PET-OMat-S (machine-learned potential) gives CuMnSe2 (space group R-3m) a ΔE_f of -0.2 eV per atom.
PBE gives the (010) monoclinic ZrO2 surface (space group P2_1/c) (5.2-Å-thick slab) (remark: doubtful: it includes the strain energy of another functional's geometry) a surface energy of 2.4 J m-2. When ZrO2 (monoclinic, P21/c) is measured, the mean surface energy is 2.9 J/m² (surface enthalpy, hydrated surface, averaged over facets, calorimetry on nanoparticles).